[r²SCAN+rVV10] tetragonal TlSiTe2 (I-42m): volume = 35 Å3/atom